First-principles data

| formula | symmetry | case | theory | remark | result |
|---|---|---|---|---|---|
| SnCuO₂ | P4mm, #99 | ultrathin sheet, 1 layer | rVV10 | doubtful | DOS near EF (about ±0.2 eV) 0.251 states/eV per atom |
| tantalum disulfide (TaS₂) | R3̄m, #166 | ultrathin sheet, 4 layers | LDA+SOC | - | DOS near EF (about ±0.2 eV) 0.509 states/eV per atom |
| Sn₂TeS₂Se | Cm, #8 | - | PBE+D3(BJ) | doubtful | DOS near EF (about ±0.2 eV) 0.108 states/eV per atom |
| VNbN₂ | P6̄m2, #187 | (112̄0) surface plane, 8.5 Å film | DFT-PBEsol | - | DOS near EF (about ±0.2 eV) 0.378 states/eV per atom; spin polarization near the Fermi level -6.07 % |
| hcp germanium | - | - | DFT (r2SCAN) | - | DOS near EF (about ±0.2 eV) 0.406 states/eV per atom; mean Fermi speed 15.25 10⁵ m/s |
| PtCuAl₄ | I422, #97 | (100) surface plane, 12.3 Å film | DFT-PBE | - | DOS near EF (about ±0.2 eV) 0.428 states/eV per atom |
| PtNiGeSi | P2₁/m, #11 | - | DFT-PBEsol | - | DOS near EF (about ±0.2 eV) 0.372 states/eV per atom |
| WSiC₂ | P6₃mc, #186 | (112̄0) surface plane, 4.6 Å film | DFT-PBEsol | - | DOS near EF (about ±0.2 eV) 0.325 states/eV per atom |